Calculated properties

zincblende MgSe in F$\bar{4}$3m, No. 216, Fe replacing Mg, on 1 of 27 sublattice sites by GGA-PBEsol -> substitution energy 2.98 eV
In4AlP5 in Cm, Pb substituting for In (site 2 of 4), 1 in 12 by GGA-PBE (remark: doubtful: it includes the strain energy of another functional's geometry) -> substitution energy 1.52 eV